Computed values

Q: What does r²SCAN give for the coincidence interface of Si-terminated CoSi2(111) with N-terminated wurtzite AlN(000-1) (matched at 9:13 surface cells, rotated by 13.9°, AlN strained by 0.7% and 0.7%) (remark: not checked against measurements; an idealized interface; its electronic or magnetic state is unsure)?
A: The work of cleaving inside the CoSi2, leaving its interfacial layer attached is 2.78 J/m².